Crystal & System & Theory & Remark & Common logarithm of an upper bound on the second-order rate coefficient in cm³ molecule⁻¹ s⁻¹ at 100 °C in the infinite-pressure limit & Common logarithm of an upper bound on the second-order rate coefficient in cm³ molecule⁻¹ s⁻¹ at 200 °C in the infinite-pressure limit & Common logarithm of an upper bound on the second-order rate coefficient in cm³ molecule⁻¹ s⁻¹ at 300 °C in the infinite-pressure limit & Common logarithm of an upper bound on the second-order rate coefficient in cm³ molecule⁻¹ s⁻¹ at 400 °C in the infinite-pressure limit \\
\hline
gas-phase Rh(hfac)(CO)2 + H2O2 ⟶ Rh(OOH)(CO)2 + Hhfac & Hhfac: hexafluoroacetylacetone (enol), hfac: hexafluoroacetylacetonate & collision-limit rate theory on PW6B95-D3(BJ)//ωB97X-D3(BJ) & the same calculation in ωB97M-V missed its lab check on rates; no saddle was found, and the real rate may be far lower; a second search found a slower path, over a saddle & -21.7 & -18.7 & -16.7 & -15.3 \\
gas-phase protolysis Ni(tmeda)Cl2 + H2O2 → Ni(tmeda)(OOH)Cl + HCl & tmeda: tetramethylethylenediamine & collision-limit rate theory on PW6B95-D3(BJ)//ωB97X-D3(BJ) & the same calculation in ωB97M-V missed its lab check on rates; no saddle was found, and the real rate may be far lower & -20.6 & -18.4 & -16.9 & -15.9 \\